First-principles data

Task: estimate the PET-OMat-S (machine-learned potential) result for Ti$_2$PtNiSi$_4$ [Pm] (remark: without LO-TO splitting).
Answer: highest zone-center phonon 401 cm-1